We ran RPBE on Si transport along the coincidence interface of W(110) with TiN(111), N-terminated (coincidence-site match of 14:13 surface cells, θ = 0.8°, TiN strain 0.8%, -2.2%) (remark: the same calculation in r2SCAN missed its lab check; an idealized interface) and found that its energy of the segregated solute minus that at its most stable site in bulk W is -0.40 eV.
We ran DFT (PBEsol) on F diffusion along the Σ5 (210)[001] symmetric tilt grain boundary in bcc W (remark: the same calculation in r2SCAN missed its lab check) and found that its energy of the segregated solute minus that at its most stable site in bulk W is -3.17 eV.